First-principles data

## RePdP2 [Pmc21, No. 26]
r2SCAN+rVV10 results
theoretical density: 10.20 g/cc
formation energy ΔE_cp relative to the most competing phases: 144 meV atom⁻¹
E_coh per atom: 5.21 eV/atom
electronic density of states at the Fermi level N(E_F): 0.49 per eV per atom

## SrCaNd2Co4 [Pmm2, No. 25]
DFT (r2SCAN) results
atomic volume: 24.1 Å3/atom